Simulation summary

| Crystal | System | Theory | Remark | log10 of the uptake selectivity for Cu(111) over SiOCH (ratio of rates) at 250 °C |
|---|---|---|---|---|
| bare Cu(111) surface versus a methylated amorphous SiO2 surface used to model SiOCH, with 2.8 Si-CH3 and 1.4 OH per nm² | initial uptake of bis(ethylcyclopentadienyl)ruthenium after the inhibitor trichloro(propyl)silane (100 Pa; a full layer wherever it stays), precursor at 10 Pa | transition-state theory on r²SCAN+rVV10 (no better than guessing on published processes) | this method missed its lab check on sticking probabilities; first steps on ideal surfaces, not a film's selectivity; one patch of a glass that a learned potential made; the slab may have a lower form; this approach missed its lab check on selectivity; uptake on Cu(111) may be too high; uptake on SiOCH may be too high | 9.1 |